monoclinic Sn$_{3}$Sr$_{2}$BaO$_{9}$ (C2, No. 5) / DFT-r2SCAN / m$_{e}$* (DOS): 0.30 mₑ / effective density of states for electrons at T = 300 K: 4.2e+18 cm^-3 / CB1–CB2 separation: 1.25 eV / hole effective mass m$_{h}$*: 1.9 mₑ / hole DOS mass m$_{dh}$: 4.8 mₑ / valence-band effective DOS at 300 K: 2.7e+20 cm^-3
orthorhombic GaCoSr$_{2}$O$_{5}$ (Cmc2$_{1}$, No. 36) / r2SCAN+U / m$_{e}$* (DOS): 20 mₑ / effective density of states for electrons at T = 300 K: 2.2e+21 cm^-3 / energy offset of the next same-spin conduction band: 0.00 eV / hole effective mass m$_{h}$*: 5.5 mₑ / hole DOS mass m$_{dh}$: 7.8 mₑ / valence-band effective DOS at 300 K: 5.5e+20 cm^-3
K4U3MoO12 (I4/mmm) / r2SCAN+U / m$_{e}$* (DOS): 19 mₑ / effective density of states for electrons at T = 300 K: 2e+21 cm^-3 / energy offset of the next same-spin conduction band: 0.00 eV / separation between E$_{c}$↑ and E$_{c}$↓: 0.02 eV / hole effective mass m$_{h}$*: 42 mₑ / hole DOS mass m$_{dh}$: 18 mₑ
C12H8FN3 (P-1) / r2SCAN+rVV10 / m$_{e}$* (DOS): 3.6 mₑ / effective density of states for electrons at T = 300 K: 1.7e+20 cm^-3 / CB1–CB2 separation: 0.15 eV / hole effective mass m$_{h}$*: 13 mₑ / hole DOS mass m$_{dh}$: 10 mₑ / valence-band effective DOS at 300 K: 8.4e+20 cm^-3
KCdRuCl6 (P312) / r2SCAN+rVV10 / m$_{e}$* (DOS): 6.6 mₑ / effective density of states for electrons at T = 300 K: 4.3e+20 cm^-3 / energy offset of the next same-spin conduction band: 1.38 eV / hole effective mass m$_{h}$*: 10 mₑ / hole DOS mass m$_{dh}$: 10 mₑ / valence-band effective DOS at 300 K: 8.3e+20 cm^-3
CuMgGe2O6 (C2/c) / DFT-r2SCAN / m$_{e}$* (DOS): 9.9 mₑ / effective density of states for electrons at T = 300 K: 7.8e+20 cm^-3 / energy offset of the next same-spin conduction band: 0.00 eV / hole effective mass m$_{h}$*: 7.1 mₑ / hole DOS mass m$_{dh}$: 6.6 mₑ / valence-band effective DOS at 300 K: 4.2e+20 cm^-3
Cs3SrZn2F9 (P-3m1) / DFT-r2SCAN / m$_{e}$* (DOS): 0.50 mₑ / effective density of states for electrons at T = 300 K: 9e+18 cm^-3 / CB1–CB2 separation: 2.37 eV / hole effective mass m$_{h}$*: 2.8 mₑ / hole DOS mass m$_{dh}$: 13 mₑ / valence-band effective DOS at 300 K: 1.1e+21 cm^-3
orthorhombic PuSrO$_{3}$ (Pnma, No. 62) / DFT-r2SCAN / m$_{e}$* (DOS): 4.5 mₑ / effective density of states for electrons at T = 300 K: 2.4e+20 cm^-3 / energy offset of the next same-spin conduction band: 0.00 eV / separation between E$_{c}$↑ and E$_{c}$↓: 1.18 eV / hole effective mass m$_{h}$*: 3.0 mₑ / hole DOS mass m$_{dh}$: 2.3 mₑ
tetragonal ordered SrBr$_{1.6}$Cl$_{0.4}$ (P4/n, No. 85) / r2SCAN+rVV10 / m$_{e}$* (DOS): 0.74 mₑ / effective density of states for electrons at T = 300 K: 1.6e+19 cm^-3 / CB1–CB2 separation: 0.22 eV / hole effective mass m$_{h}$*: 9.7 mₑ / hole DOS mass m$_{dh}$: 11 mₑ / valence-band effective DOS at 300 K: 8.6e+20 cm^-3
trigonal Nd$_{2}$H$_{2}$SeS (P$\bar{3}$m1, No. 164) / DFT-r2SCAN / m$_{e}$* (DOS): 0.71 mₑ / effective density of states for electrons at T = 300 K: 1.5e+19 cm^-3 / CB1–CB2 separation: 0.00 eV / hole effective mass m$_{h}$*: 0.33 mₑ / hole DOS mass m$_{dh}$: 0.66 mₑ / valence-band effective DOS at 300 K: 1.3e+19 cm^-3
monoclinic C$_{3}$H$_{8}$ClNO$_{4}$ (P2$_{1}$/c, No. 14) / r2SCAN+rVV10 / m$_{e}$* (DOS): 1.3 mₑ / effective density of states for electrons at T = 300 K: 3.8e+19 cm^-3 / CB1–CB2 separation: 0.37 eV / hole effective mass m$_{h}$*: 9.4 mₑ / hole DOS mass m$_{dh}$: 13 mₑ / valence-band effective DOS at 300 K: 1.2e+21 cm^-3
cubic FeNa$_{6}$Br$_{2}$Cl$_{6}$ (Fm$\bar{3}$m, No. 225) / r2SCAN+U+rVV10 / m$_{e}$* (DOS): 17 mₑ / effective density of states for electrons at T = 300 K: 1.7e+21 cm^-3 / energy offset of the next same-spin conduction band: 0.20 eV / hole DOS mass m$_{dh}$: 19 mₑ / valence-band effective DOS at 300 K: 2e+21 cm^-3 / separation of the two highest valence bands in the VBM spin channel: 0.70 eV